According to r2SCAN+rVV10, NH2/NH-terminated a-Si3N4 with 3.4 HF/nm² adsorbed (rearranged structure) (1.16 nm^2 surface supercell) (remark: a rebuilt layer, which a real surface needn't reach; one patch of a glass that a learned potential made; the starting surface has a lower form) has an avg. Bader partial charge, surface N carrying 1 added H, after modification of -1.91 e.
At the r²SCAN level, a Se atom occupying a S lattice site paired with a N atom occupying a S lattice site in molybdenite (MoS2) (P63/mmc, #194) (2H polytype, at the measured lattice, charge 0, C1 symmetry, local vibrational mode: the 3rd highest of 4) shows a wave number within the harmonic approximation of 558 cm⁻¹ and a harmonic LVM frequency (defect nitrogen as ¹⁵N instead of ¹⁴N) of 540 cm⁻¹.
At the HSE06 (relaxed in HSE06) level, self-trapped holes (a peroxide at charge +2) in amorphous In-Zn oxide (In:Zn = 5:1) (on atoms within a few Å of an O site at the top of the valence band, originally bonded to In at 2.16 Å, In at 2.16 Å, In at 2.25 Å, In at 2.49 Å) (remark: a learned potential made the glass; not checked against measurements, and a related check on crystals missed; one site in one model) shows a (+2/0) level's depth below the conduction band minimum of 1.13 eV, a (+2/+1) level's depth below the conduction band minimum of 0.87 eV, a (+1/0) level's depth below the conduction band minimum of 1.38 eV, a (+2/0) level relative to the valence band maximum of 0.98 eV, a (+2/+1) level relative to the valence band maximum of 1.23 eV and a (+1/0) level relative to the valence band maximum of 0.73 eV.
According to HSE06 (relaxed in HSE06), substitutional Cl on the O site in amorphous Ga-Zn-O (Ga:Zn = 1:1) (O site, first coordination shell in the undefected structure: 2 Ga (1.84, 1.86 Å) + 1 Zn (1.94 Å)) (remark: a learned potential made the glass; not checked against measurements; one site in one model; one of its charges may have a lower form; includes a lasting rearrangement of the glass) has a (+1/−1) level's depth below the conduction band minimum of -0.24 eV.
At the GGA-PBEsol level, anatase-phase TiO2 in which 1 Nd and 1 Ta replace Ti atoms in a cell of 16 formula units (lowest-energy configuration found, zero stress, space group P1) (remark: not checked against measurements) shows a min. optical phonon freq. at Γ (48 atoms/cell, no NAC) of 53 cm⁻¹ and a maximum zone-center optical frequency ω_max for the 48-atom cell excluding LO-TO splitting of 905 cm⁻¹.
At the rev-vdW-DF2 level, 1L HfS2 sliding on 1L ZrS2 in parallel orientation from AbC-AbC to AbC-BcA stacking (stacking listed bottom to top, anions in uppercase, layers strained to a common in-plane lattice constant) (remark: not checked against measurements) shows a maximum interlayer shear stress for sliding out of AbC AbC stacking of 489 MPa.
According to HSE06 on r2SCAN geometries, an O atom (bonded to 1 Ga and 3 Zn; 3.22 Å from the defect) at an O vacancy (charge +2; the missing O was bonded to 1 Ga and 2 Zn; nearest metals Zn at 2.3 Å, Zn at 2.6 Å, Ga at 2.9 Å, Zn at 3.1 Å and Zn at 3.1 Å) in non-crystalline Ga-Zn oxide of metal composition Ga:Zn = 1:2 (remark: such values missed their lab check; a learned potential made the glass) has a ¹⁷O quadrupolar coupling constant C_Q of -3.52 MHz.
According to r²SCAN, BAs (F-43m) (under a constant hydrostatic pressure of 4 GPa, in shear on (111) along [11-2], other stresses relaxed, stress and strain counted from the hydrostatic state) has an enthalpy per atom relative to the unsheared state at a shear strain of 1.4% of 1.0 meV per atom, an enthalpy per atom relative to the unsheared state at a shear strain of 3.5% of 6.3 meV per atom, an enthalpy per atom relative to the unsheared state at a shear strain of 7% of 24.5 meV per atom, an enthalpy per atom relative to the unsheared state at a shear strain of 10.5% of 53.4 meV per atom, an enthalpy per atom relative to the unsheared state at a shear strain of 14% of 91.2 meV per atom and an enthalpy per atom relative to the unsheared state at a shear strain of 17.5% of 136.0 meV per atom.
At the transition-state theory on r2SCAN+rVV10 level, the reaction W(CO)5* → W(CO)4* + CO* (further dissociation; following W(CO)6 → W(CO)5* + CO*; the grafted W is bonded to four W of the surface) on pristine W(110) surface (periodic surface cell, 1.13 nm²) (remark: not checked against measurements) shows a log10 of the rate coefficient in s⁻¹ for crossing the barrier from the path's starting point at 100 °C of 9.0, a log10 of the rate coefficient in s⁻¹ for crossing the barrier from the path's starting point at 200 °C of 9.9, a log10 of the rate coefficient in s⁻¹ for crossing the barrier from the path's starting point at 300 °C of 10.4 and a log10 of the rate coefficient in s⁻¹ for crossing the barrier from the path's starting point at 400 °C of 10.8.
At the DD-r2SCAN + one-dimensional multiphonon theory with HSE06 coupling level, a H interstitial paired with a Mg atom occupying an Al lattice site in corundum (Al2O3) (total magnetic moment 1 μB for q = +1 and 0 μB for q = 0, metastable configuration at q = +1) (remark: one charge is never the lowest (negative U); from an extrapolated curve; such values missed their lab check badly, and real capture can be far faster) shows a direct NMP hole capture cross section, 300 K, charge state 0 of 2.1e-15 cm².
According to r2SCAN ΔSCF, an O atom (of a hydroxyl; neighbours Zn at 2.04 Å (which has 5 O), Zn at 2.10 Å (4 O), Zn at 2.15 Å (4 O), In at 2.63 Å (4 O); H at 0.988 Å; 0.99 Å from the defect) at interstitial H (charge -1; as a hydroxyl; nearest metals Zn at 2.3 Å, Zn at 2.4 Å, Zn at 2.5 Å, Zn at 2.5 Å and Zn at 2.5 Å) in non-crystalline In-Zn oxide of metal composition In:Zn = 1:3 (remark: a learned potential made the glass; it may ionize in a larger cell; metals trap two of the electrons, and in HSE06 such forms are almost never as stable as charge +1; without the cell's charged background, about 0.2 eV higher per unit of positive charge) has a ΔEB(O 1s) with respect to the pristine-film O average of 1.41 eV.
According to PBEsol on r2SCAN geometries, the recoil ejection of RuCl from the surface of initially clean Ru(0001) with 5.3 Cl atoms added per nm² (kick along the outward normal to the group fragment of 1 Ru and 1 Cl as a whole with ligands that it shared with its neighbours, which has 9 Ru-Ru and 2 Cl-Ru bonds to the surface and whose Ru lies 1.96 Å below the highest atom, 0.76 nm² cell at 0 K) (remark: the same calculation in r2SCAN missed its lab check on differences between elements' cohesive energies) has a frozen-atom removal energy (to take neutral fragment of 1 Ru and 1 Cl far away with every atom frozen) of 10.13 eV.
According to r²SCAN, an ordered alloy with Ge on 1 of 8 In sites in InP (F-43m) (neutral In7GeP8 cell of symmetry F-43m, in tension along [111], other stresses relaxed) has a true tensile stress σ at ε = 1% of 0.85 GPa, a true tensile stress σ at ε = 2.5% of 2.13 GPa, a true tensile stress σ at ε = 5% of 4.33 GPa, a true tensile stress σ at ε = 7.5% of 6.49 GPa, a true tensile stress σ at ε = 10% of 8.44 GPa and a true tensile stress σ at ε = 12.5% of 10.0 GPa.
At the r²SCAN level, a Ge atom occupying a Si lattice site paired with a B atom occupying a Si lattice site in quartz (SiO2) (P3221, #154) (total magnetic moment 2 μB for q = +1 and 1 μB for q = 0, metastable configuration at q = 0) (remark: one charge would lose its carrier to a band; such energies were too low in their lab check) shows a vertical emission energy for radiative electron capture at charge state +1 of 6.14 eV and a vertical optical transition energy for hole ionization at q = +1 of 0.46 eV.
At the LDA level, TiO2 in the rutile structure with Ti partially replaced by Sc and Sb (1 and 1, respectively, in 16 formula units) (lowest arrangement found, stress-free, space group Fmmm, the ideal rutile cell's axes a ≤ b) (remark: the same calculation in r2SCAN+rVV10 missed its lab check; functionals disagree on whether it's polar; undoped rutile TiO2 comes out much too soft) shows an a-axis soft-mode frequency of 41 cm⁻¹, a soft-mode wavenumber along b of 41 cm⁻¹, an ω_soft (E ∥ c) of 20 cm⁻¹, a soft-mode fraction of the ionic dielectric tensor component ε_ion,aa of 0.46, a fractional soft-mode contribution to ε_ion along b of 0.46 and a fraction of the c-axis ionic permittivity due to the soft mode of 0.93.
According to ωB97M-V//ωB97X-D3(BJ), the gas-phase protolysis Cu(hfac)(vtms) + HI → Cu(vtms)I + Hhfac (Hhfac: hexafluoroacetylacetone (enol), hfac: hexafluoroacetylacetonate, vtms: vinyltrimethylsilane, SiC5H12) (remark: this method missed its lab check on transition metals' reaction enthalpies) has an enthalpy of reaction at 298 K of -11.2 kJ mol⁻¹, a Gibbs free energy of reaction at 100 °C and 1 bar of -29.6 kJ mol⁻¹, a Gibbs free energy of reaction at 200 °C and 1 bar of -34.8 kJ mol⁻¹, a Gibbs free energy of reaction at 300 °C and 1 bar of -39.9 kJ mol⁻¹ and a Gibbs free energy of reaction at 400 °C and 1 bar of -44.8 kJ mol⁻¹.